Calculated properties

TeSeO6 [R-3], +2.4% [0001] uniaxial strain, lateral dimensions fixed / hybrid DFT (HSE06) / calculated bandgap: 2.29 eV
half-Heusler HfIrAs [F-43m] / hybrid DFT (HSE06) / calculated bandgap: 0.26 eV